Simulation summary

DFT-HSE06 run on triclinic La4 S5 Se3 (P1) finished: mean distance from S to its nearest neighbour = 2.655 Å
DFT-PBEsol run on monoclinic Li4 S1 Se5 Si2 (Cm) finished: mean distance from S to its nearest neighbour = 2.200 Å, mean distance from Se to its nearest neighbour = 2.246 Å
DFT-HSE06 run on orthorhombic H2 Li2 O1 S1 (Pmn21) finished: mean distance from S to its nearest neighbour = 1.339 Å
DFT-r2SCAN run on orthorhombic Ba2 La1 O3 Ru1 S3 (Fmm2) finished: mean distance from S to its nearest neighbour = 2.404 Å
r2SCAN+D3(BJ) run on monoclinic Ag2 C2 N2 O1 S1 (Pm) finished: mean distance from S to its nearest neighbour = 1.587 Å
DFT-HSE06 run on Na8Mo2N4SO3 (P1) finished: mean distance from S to its nearest neighbour = 2.326 Å
DFT-HSE06 run on monoclinic Cs2CaZn2S4 (cesium calcium zinc sulfide) (C2/m) finished: mean distance from S to its nearest neighbour = 2.360 Å
r2SCAN+rVV10 run on TaSn3S6Se2 (Pm) finished: mean distance from S to its nearest neighbour = 2.508 Å